DFT results

formula & functional & remark & migration barrier of the pair of substitutional Mn and a vacancy on Ru sites (along [1-210]) [eV] & migration barrier of the pair of substitutional Mn and a vacancy on Ru sites (along [10-1-2]) [eV] & migration barrier of the Mn interstitial or interstitialcy (along [1-210]) [eV] & migration barrier of the Mn interstitial or interstitialcy (along [10-1-2]) [eV] \\
\hline
boundary diffusion of Mn in hcp Ru along the (10$\bar{1}$1)[1$\bar{2}$10] symmetric tilt boundary & RPBE & the same calculation in r2SCAN missed its lab check & 1.86 & 2.36 & 0.84 & 2.09 \\